First-principles data

BLYP predicts that Ag3Sc2Au2Zn [P-4m2] (remark: doubtful: it includes the strain energy of another functional's geometry) has a ΔEf of -0.38 eV atom⁻¹.
GGA-PBEsol gives tetragonal calcium indium nitride (CaInN) [P4/nmm] a ΔEf of -0.63 eV atom⁻¹.
GGA-PBEsol predicts that orthorhombic barium bromide (Ba₂Br₅) [Ibam] has a ΔEf of -2.06 eV atom⁻¹.
PET-OMat-S (machine-learned potential) predicts that monoclinic LaIn₂BiTe₂S₂ [P2/m] has a ΔEf of -0.75 eV atom⁻¹.